Calculated properties

RbNa<sub>7</sub>Co<sub>2</sub>O<sub>6</sub> (C2/m, No. 12) | HSE06 hybrid DFT | theoretical band gap: 2.64 eV
KCrP<sub>2</sub>Se<sub>4</sub>S<sub>3</sub> (C2, No. 5) | HSE06 hybrid DFT | theoretical band gap: 2.62 eV
KY(CO<sub>3</sub>)<sub>2</sub> (C2/c, No. 15) | r2SCAN meta-GGA | theoretical band gap: 4.89 eV
MnSiS<sub>4</sub> (C2/m, No. 12) | HSE06 hybrid DFT | theoretical band gap: 1.01 eV